1. La6Mg5Bi intermetallic (Cmmm, No. 65): r²SCAN mean atomic volume 31.7 Å³ per atom
2. La3MgRh8 (R3m): r²SCAN C_abs/V of a small sphere in water (400–700 nm) 14 μm²/μm³, C_abs/V of a small sphere in water (700–1350 nm) 3.6 μm²/μm³
3. MnSn3Br8 (R-3m): r2SCAN+U+rVV10 energy separation to the next valence band of the same spin 0.00 eV
4. Mg2Ag4Zn3 intermetallic (C2/m, No. 12): r²SCAN N(E_F) 0.24 per eV per atom
5. Mg2Zr3NiIr2Al (Amm2, No. 38): r²SCAN bulk modulus B 130 GPa
6. Na4CuAuAs2 (C2/m): r²SCAN arsenic 4p occupation number per atom 4.5, mean energy of the filled arsenic 4p states measured from the valence band edge -2.02 eV
7. LiTlZnS2 (I-4m2): r2SCAN shifted to the HSE06 gap refractive index n (λ → ∞) 2.50, ion-clamped dielectric constant 6.24, refractive index at 589 nm 2.69, birefringence Δn at long wavelengths 0.009, Δn(589 nm) 0.006, direct absorption edge (α = 1 μm⁻¹) 2.74 eV
8. NaCaNpBr6 (P-31c): r2SCAN+rVV10 convex hull distance ΔE_hull 46 meV/atom, atomisation energy per atom 3.89 eV per atom, mass density 4.37 g/cm3, formation energy with SOC -1.961 eV per atom
9. SrAlSn3 intermetallic (I4mm, No. 107), Sn-119 Mossbauer data: r²SCAN mean IS (vs. CaSnO3 or SnO2) 2.24 mm/s
10. LaPt2Cu intermetallic (R-3m, No. 166): r²SCAN Bader volume averaged over La sites 19.9 Å^3, Bader volume averaged over Pt sites 20.5 Å^3, Bader volume averaged over Cu sites 12.6 Å^3
11. Fe3Ir2Pt (P4/mmm): r²SCAN total DOS at the Fermi energy calculated with SOC 0.56 per eV per atom, atomization energy per atom with SOC 5.54 eV per atom
12. Rh2CrGe (rhodium chromium germanide) (I4/mmm, No. 139): r²SCAN mean atomic volume 13.6 Å³ per atom